DFT results

r2SCAN gives an O atom (bonded to 2 In and 1 Ga; 2.77 Å from the defect) at an O vacancy holding one H (charge +1; as H on metal; the missing O was bonded to 2 In and 1 Ga; nearest metals Ga at 1.8 Å, In at 2.0 Å, In at 2.4 Å, Zn at 3.2 Å and Zn at 3.3 Å) in a-InGaZnO$_4$ cooled at a rate of 3 × 10¹² K/s (remark: such values missed their lab check; a learned potential made the glass) a quadrupole coupling C_Q of ¹⁷O of 4.33 MHz and a field-gradient asymmetry η of 0.76.